DFT results

A neutral Sc vacancy in ScCoH3 [Cmcm] (40-atom cell, from the pure elements) was studied in MACE-MPA-0 (machine-learned potential), where its ΔE_f equals 4.28 eV. Within r²SCAN, a neutral missing Fe atom in Sc₂Fe₃Ir [R3̄m] (24-site supercell) is found to have an average nearest-neighbor outward relaxation at the defect site of -0.011 Å and a maximum host-atom displacement Δr_max of 0.060 Å.